{"formula": "Ir(CH3C(O)CHC(CH2)O)(CO)2 adsorbed on Si-terminated IrSi(011) (axes b < a < c)", "xc": "rev-vdW-DF2", "remark": "a bond is so stretched that an adsorbate may be little more than its pieces", "shortest adsorbate-to-substrate Ir–Si bond distance [Å]": 2.26, "shortest bond between an Ir atom of the adsorbate and an Ir atom of the surface [Å]": 2.76, "shortest adsorbate-to-substrate C–Ir bond distance [Å]": 2.23, "shortest adsorbate-to-substrate O–Si bond distance [Å]": 1.74, "maximum C–C bond distance in the adsorbate [Å]": 1.49, "longest intra-adsorbate C-O bond length [Å]": 1.35}